* MgSb2 (P21/m), (010) surface, 4.0 Å film: DFT-PBEsol near-Fermi-level density of states (DOS, window half-width ≈ 0.2 eV) 0.452 states/eV per atom
* Ti2SiO6 (C2): DFT-PBEsol volumetric mass density 2.298 g/cm3, ⟨d_NN⟩ 1.707 Å, cell parameter a 9.360 Å, b lattice parameter 5.612 Å, unit cell dimension c 6.046 Å, lattice parameter β (conventional cell) 90.36 °
* sodium hydride(110) slab (Fm-3m), 10.2 Å film: DFT-r2SCAN film thickness measured between the outermost atomic centers 8.322 Å, minimum interatomic distance 2.287 Å
* In2PAs (I-42d): PET-OMAD-S (machine-learned potential) enthalpy of formation -0.2 eV per atom
* Ti2ZrGeO8 (Pm): HSEsol computed max. energy gap near E_F 4.469 eV, computed electronic gap between occupied and empty levels 4.469 eV
* Pb3Se2Te (I4/mmm), (110) surface, 6.2 Å film: DFT-PBEsol valence band maximum below the vacuum level 4.4 eV
* Ti2ZrPb3O9 (Pm): PBE+U computed max. energy gap near E_F 2.378 eV, computed electronic gap between occupied and empty levels 2.378 eV
* chalcopyrite BeSiAs2(110) slab, 3.8 Å film: DFT-r2SCAN E_vac − E_CBM 4.3 eV
* marcasite ruthenium diphosphide, germanium-on-phosphorus substitution, 12.5% Ge: DFT-r2SCAN cell parameter a 5.198 Å, b lattice parameter 5.923 Å, unit cell dimension c 2.902 Å, average distance from the dopant site to its 4 nearest neighbors 2.435 Å, change in average atomic volume 2.287 %
* B27 titanium monosilicide(001) slab, 5.0 Å film: DFT-r2SCAN ⟨d_NN⟩ 2.459 Å, film thickness measured between the outermost atomic centers 4.306 Å, minimum interatomic distance 2.367 Å
* Si3Ge3N8 (Pm): HSE06@PBE computed max. energy gap near E_F 4.551 eV, computed electronic gap between occupied and empty levels 4.551 eV
* Ti3CN2(010) slab (Immm), 6.3 Å film: DFT (LDA) near-Fermi-level density of states (DOS, window half-width ≈ 0.2 eV) 0.306 states/eV per atom
* ZnLi6Cl8 (Fm-3m): PBE0@PBE computed max. energy gap near E_F 6.855 eV, computed electronic gap between occupied and empty levels 6.855 eV
* Mo3WSe6Te2 (P3m1), bismuth-on-tellurium substitution (site 1 of 2), 1 in 6: DFT-PBE (remark: doubtful) total spin moment m_s of the cell 0.302 μB, highest spin moment of any atom 0.045 μB
* MnK6O4 (P6_3mc), neutral manganese monovacancy, 44-atom cell: DFT-HSE06 (remark: doubtful) computed max. energy gap near E_F 1.336 eV
* hexagonal HgO (P3121), neutral H interstitial, 24-atom cell, O-rich: MACE-MPA-0 (machine-learned potential) (remark: doubtful: it includes the strain energy of another functional's geometry) defect formation enthalpy ΔH_f -0.4 eV
* CaIrO3 (Cmcm), neutral O vacancy (5-fold site), 30-atom cell: DFT (LDA) near-Fermi-level density of states (DOS, window half-width ≈ 0.4 eV) 0.507 states/eV per atom
* GaInO3 (R32), neutral oxygen monovacancy (next to 2 Ga and 2 In), 40-atom cell, from the pure elements: MACE-MPA-0+D3(BJ) (machine-learned potential) defect formation enthalpy ΔH_f 4.0 eV
* InAl3O6 (R3), neutral Al vacancy (site 1 of 3), 40-atom cell, from the pure elements: DFT-r2SCAN defect formation enthalpy ΔH_f 12.4 eV
* Mo2W(0001) slab (P-3m1), 10.9 Å film: DFT-PBEsol near-Fermi-level density of states (DOS, window half-width ≈ 0.2 eV) 0.671 states/eV per atom
* SiSSe (P1), phosphorus-on-selenium substitution (site 1 of 4), 25% P: HSE06@PBE (remark: doubtful) computed max. energy gap near E_F 1.306 eV
* Nb2TaK3O9 (Amm2), neutral potassium monovacancy (site 1 of 2), 30-atom cell: DFT-r2SCAN (remark: doubtful: the moment doesn't fit the electron count, so bands are partly filled on this k-mesh) total spin moment m_s of the cell 0.519 μB, highest spin moment of any atom 0.040 μB
* α-germanium(II) sulfide, 2D form, 1 layer: DFT (LDA) conduction-band effective mass 0.28 m₀
* Cu4Pt(001) slab (Immm), 13.0 Å film: DFT-PBEsol ⟨d_NN⟩ 2.495 Å, film thickness measured between the outermost atomic centers 11.57 Å, minimum interatomic distance 2.476 Å